Simulation summary

At the r²SCAN level, Ba$_{2}$ScO$_{3}$ in Immm (+1.5% uniaxial strain along [001]) shows a lattice constant a of 3.829 Å, a lattice constant b of 4.169 Å, a lattice constant c of 13.96 Å, a density of 5.479 g/cm³, a mean distance to the nearest neighbour of 2.322 Å and a shortest distance from Ba to its first shell of neighbours of 2.772 Å.